When Bi1 Ca1 P1 Sr2 (P4/mmm) is calculated with PET-MAD-S 1.6 (machine-learned potential), the cell volume per atom is 36.0 A^3/atom. When F1 Ge1 H6 N1 (R3m) is calculated with CHGNet 0.3.0+D3(BJ) (machine-learned potential), the cell volume per atom is 10.1 A^3/atom. We ran PBEsol on In1 Ni1 Sc2 (P4/mmm) and found that its cell volume per atom is 18.5 A^3/atom. We ran rev-vdW-DF2 on Ge1 Lu1 Te4 (Cmc21) (under 1.5 GPa pressure) and found that its cell volume per atom is 28.9 A^3/atom.